{"formula": "monoclinic Pt3As2", "sg": "#15", "xc": "r2SCAN", "spectral width of the indefinite-permittivity range [eV]": 0.00, "average interband dielectric loss factor ε″ over the 800–2500 nm band": 52}
{"formula": "Zn8GaAl2", "sg": "C2/m", "xc": "r2SCAN", "spectral width of the indefinite-permittivity range [eV]": 0.00, "average interband dielectric loss factor ε″ over the 800–2500 nm band": 35}